compound & symmetry & system & theory & remark & result & experiment \\
\hline
silver indium chloride (AgInCl4) & I-4, No. 82 & P = 1.5 GPa & DD-r2SCANH & - & computed smallest direct gap 5.364 eV & - \\
yttrium scandium aluminum nitride (YSc5AlN7) & R3m, No. 160 & - & HSE & - & computed band gap 0.99 eV & - \\
LuSc3N4 & P4/mmm & - & r²SCAN & - & shear modulus (Hill average) 162.6 GPa; Young's modulus (Hill average) 385.1 GPa; elastic constant C11 420.8 GPa; elastic constant C12 84.30 GPa; elastic constant C13 100.4 GPa & - \\
Ba6ZrSe5O3 & Fmm2, No. 42 & - & HSE & doubtful: it includes the strain energy of another functional's geometry & formation energy -2.36 eV/atom & - \\
Ir2SOCl2 & Pm, No. 6 & - & HSE06+D3 & - & volume 17.6 Å³/atom & - \\
monoclinic wolframite-type CuWO4 & - & (010) in-plane biaxial strain of +3%, no out-of-plane cell relaxation & r²SCAN & not the ground state & lowest optical phonon at the zone centre (negative if imaginary) 74.55 cm⁻¹ & - \\
Ga2Te3 & Cc & - & PET-OMat-S (machine-learned potential) & - & formation energy -0.32 eV/atom & Ga2Te3 (F-43m): formation enthalpy = -193 kJ/mol (298 K, calorimetry) \\
Rb2SeBr4I2 & C2/m, No. 12 & - & HSE & - & computed band gap 1.98 eV & - \\